Formula, Space group, System, Method, Remark, Result, experiment
Mg2TeO5, C2/c, "antimony on the magnesium site (SbMg), on 1 of 12 sublattice sites", DD-RSH-CAM, doubtful, theoretical widest band gap in the vicinity of the Fermi level 3.135 eV, -
ScPd2In2, P-3m1, -, PET-OMAD-S (machine-learned potential), -, mean atomic volume 19.5 Å³/atom, -
(101) NbPt3Al2 surface, P4/mmm, d_slab = 5.5 Å, DFT-r2SCAN, -, vacuum work function 4.54 eV, -
(101) V5Mo4Rh surface, P4/mmm, d_slab = 8.9 Å, DFT-PBEsol, -, E_surf 3.26 J m⁻², -
Ni2BiSbAs2, P21, -, DFT-r2SCAN, -, lattice parameter a 6.074 Å; unit-cell parameter b 6.084 Å; unit-cell edge length c 6.077 Å; density 8.845 g/cm³; average nearest-neighbor distance 2.473 Å; cell angle beta (conventional cell) 91.42 °, -
zinc gallate spinel, -, -, DFT-r2SCAN, -, lattice parameter a 8.348 Å, a = 8.37 Å (spinel)
RbSbTe2, R-3m, "neutral F interstitial, 28-atom cell, from the pure elements", DFT-r2SCAN, -, energy of formation -2.69 eV, -
(110) FeRh2In surface, Fm-3m, d_slab = 8.7 Å, rMS-RPBEl, -, density of electronic states g(E) within roughly 0.2 eV on either side of the Fermi level 0.525 states/eV per atom; spin polarisation in the vicinity of the Fermi level -32.87 %; highest spin moment of any atom 3.372 μ_B, -
(100) Co3Si surface, Pmmn, d_slab = 4.0 Å, DFT-PBEsol, -, vacuum work function 5.03 eV, -
MgIr8, -, "(110) film, about 12 Å thick ({100} on the underlying cubic axes), with Co for the outermost Ir", DFT-PBEsol, -, vacuum work function 4.53 eV, -
(100) Mn2ZrWO8 surface, Cmmm, d_slab = 9.7 Å, DFT-r2SCAN, not the ground state, total magnetic moment per atom 0.67 μB per atom, -
ZnAlPS, R3m, "(11-20) surface, 5.7 Å film", HISS, -, electron affinity (EA) 4.18 eV, -
(110) ordered Ta0.25Nb0.75Ru surface, P4/mmm, d_slab = 10.7 Å, DFT-r2SCAN, -, density of electronic states g(E) within roughly 0.2 eV on either side of the Fermi level 0.914 states/eV per atom, -
Hf2Zr3MoN6, P31m, -, DFT-HSE06, -, density of electronic states g(E) within roughly 0.4 eV on either side of the Fermi level 0.270 states/eV per atom, -
CaMgCu, P21/c, -, DFT-HSE06, -, theoretical bandgap energy 0.00 eV, -
(100) YBiV2O8 surface, I-4m2, d_slab = 7.2 Å, HSE12+SOC, doubtful: it includes the strain energy of another functional's geometry, E_surf 0.39 J m⁻², -